{"formula": "Sr₆ZnAl", "sg": "Cmmm", "xc": "EV93", "DOS within ~0.4 eV of EF [states/eV per atom]": 0.973}
{"formula": "CuPb₄S₂Te₃", "sg": "I4mm", "xc": "PBEsol", "DOS within ~0.2 eV of EF [states/eV per atom]": 0.381}
{"formula": "V4N", "sg": "Pm-3m", "xc": "SevenNet-0 (machine-learned potential)", "Hill shear modulus [GPa]": 60.23, "VRH Young's modulus [GPa]": 170.1, "elastic stiffness constant C11 [GPa]": 433.6, "elastic stiffness constant C12 [GPa]": 267.4, "elastic stiffness constant C44 [GPa]": 48.45, "ν_VRH": 0.412}
{"formula": "FeCo₄Ga₃", "sg": "R-3m", "case": "-1% (0001) biaxial strain", "xc": "PBEsol", "V/N [Å^3/atom]": 11.2}